DFT results

Q: What does PBE give for MnFe3 (Cmmm) (remark: doubtful: it includes the strain energy of another functional's geometry)?
A: The enthalpy of formation is 0.16 eV/atom.

Q: What does PBEsol give for Pt2Ni2GeSi3 (Pm) (ε_[010] = +0.5%, uniaxial)?
A: The unit-cell parameter a is 5.375 Å, the cell length b is 3.492 Å, the lattice constant c is 5.834 Å, the mass density is 10.07 g/cm3, the ⟨d_NN⟩ is 2.327 Å and the smallest first-neighbour distance of germanium is 2.347 Å.